{"compound": "BaCoNb2O8", "space_group": "P-1", "method": "r²SCAN+U", "45 component of the elastic stiffness tensor in Voigt notation [GPa]": 9.3, "46 component of the elastic stiffness tensor in Voigt notation [GPa]": 2.4, "56 component of the elastic stiffness tensor in Voigt notation [GPa]": -4.8}
{"compound": "HfCrB2", "space_group": "Amm2", "method": "r2SCAN meta-GGA", "44 component of the elastic stiffness tensor in Voigt notation [GPa]": 185, "55 component of the elastic stiffness tensor in Voigt notation [GPa]": 188, "66 component of the elastic stiffness tensor in Voigt notation [GPa]": 216}
{"compound": "BaYAuTe3", "space_group": "Cmcm", "method": "r²SCAN+rVV10", "11 component of the elastic stiffness tensor in Voigt notation [GPa]": 86.3, "12 component of the elastic stiffness tensor in Voigt notation [GPa]": 33.1, "13 component of the elastic stiffness tensor in Voigt notation [GPa]": 18.5, "22 component of the elastic stiffness tensor in Voigt notation [GPa]": 61.0, "23 component of the elastic stiffness tensor in Voigt notation [GPa]": 27.6, "33 component of the elastic stiffness tensor in Voigt notation [GPa]": 80.3}
{"compound": "V2Pd5Pt5", "space_group": "C2/m", "method": "r2SCAN meta-GGA", "11 component of the elastic stiffness tensor in Voigt notation [GPa]": 285, "12 component of the elastic stiffness tensor in Voigt notation [GPa]": 180, "13 component of the elastic stiffness tensor in Voigt notation [GPa]": 177, "22 component of the elastic stiffness tensor in Voigt notation [GPa]": 292, "23 component of the elastic stiffness tensor in Voigt notation [GPa]": 179, "33 component of the elastic stiffness tensor in Voigt notation [GPa]": 286}
{"compound": "Ag2TeSeS2", "space_group": "Cc", "method": "r²SCAN+rVV10", "44 component of the elastic stiffness tensor in Voigt notation [GPa]": 10.9, "55 component of the elastic stiffness tensor in Voigt notation [GPa]": 9.5, "66 component of the elastic stiffness tensor in Voigt notation [GPa]": 15.0, "15 component of the elastic stiffness tensor in Voigt notation [GPa]": 2.4, "25 component of the elastic stiffness tensor in Voigt notation [GPa]": 9.4, "35 component of the elastic stiffness tensor in Voigt notation [GPa]": 9.9}
{"compound": "Ca2Ag2In3", "space_group": "C2/m", "method": "r2SCAN meta-GGA", "11 component of the elastic stiffness tensor in Voigt notation [GPa]": 77.5, "12 component of the elastic stiffness tensor in Voigt notation [GPa]": 33.6, "13 component of the elastic stiffness tensor in Voigt notation [GPa]": 34.0, "22 component of the elastic stiffness tensor in Voigt notation [GPa]": 90.5, "23 component of the elastic stiffness tensor in Voigt notation [GPa]": 46.5, "33 component of the elastic stiffness tensor in Voigt notation [GPa]": 83.6}
{"compound": "Ni13Ga9", "space_group": "C2/m", "method": "r2SCAN meta-GGA", "44 component of the elastic stiffness tensor in Voigt notation [GPa]": 80.8, "55 component of the elastic stiffness tensor in Voigt notation [GPa]": 56.0, "66 component of the elastic stiffness tensor in Voigt notation [GPa]": 65.7, "15 component of the elastic stiffness tensor in Voigt notation [GPa]": 6.7, "25 component of the elastic stiffness tensor in Voigt notation [GPa]": 14.6, "35 component of the elastic stiffness tensor in Voigt notation [GPa]": -19.4}
{"compound": "BaSrBi2O6", "space_group": "P21", "method": "r2SCAN meta-GGA", "44 component of the elastic stiffness tensor in Voigt notation [GPa]": 54.2, "55 component of the elastic stiffness tensor in Voigt notation [GPa]": 46.3, "66 component of the elastic stiffness tensor in Voigt notation [GPa]": 62.4, "15 component of the elastic stiffness tensor in Voigt notation [GPa]": -1.6, "25 component of the elastic stiffness tensor in Voigt notation [GPa]": -5.2, "35 component of the elastic stiffness tensor in Voigt notation [GPa]": 7.8}
{"compound": "BaNiCuGa", "space_group": "R3m", "method": "r2SCAN meta-GGA", "11 component of the elastic stiffness tensor in Voigt notation [GPa]": 135, "12 component of the elastic stiffness tensor in Voigt notation [GPa]": 52.9, "13 component of the elastic stiffness tensor in Voigt notation [GPa]": 25.7, "33 component of the elastic stiffness tensor in Voigt notation [GPa]": 95.2, "44 component of the elastic stiffness tensor in Voigt notation [GPa]": 8.5, "14 component of the elastic stiffness tensor in Voigt notation [GPa]": -1.9}
{"compound": "WMoC2", "space_group": "Pmm2", "method": "r2SCAN meta-GGA", "44 component of the elastic stiffness tensor in Voigt notation [GPa]": 229, "55 component of the elastic stiffness tensor in Voigt notation [GPa]": 289, "66 component of the elastic stiffness tensor in Voigt notation [GPa]": 290}
{"compound": "La4SiAsSe2", "space_group": "P2/m", "method": "r²SCAN+rVV10", "44 component of the elastic stiffness tensor in Voigt notation [GPa]": 56.2, "55 component of the elastic stiffness tensor in Voigt notation [GPa]": 55.7, "66 component of the elastic stiffness tensor in Voigt notation [GPa]": 42.3, "15 component of the elastic stiffness tensor in Voigt notation [GPa]": -20.2, "25 component of the elastic stiffness tensor in Voigt notation [GPa]": 20.6, "35 component of the elastic stiffness tensor in Voigt notation [GPa]": 0.3}
{"compound": "CdH10C8O12", "space_group": "P-1", "method": "r²SCAN+rVV10", "45 component of the elastic stiffness tensor in Voigt notation [GPa]": -5.1, "46 component of the elastic stiffness tensor in Voigt notation [GPa]": 0.3, "56 component of the elastic stiffness tensor in Voigt notation [GPa]": 2.6}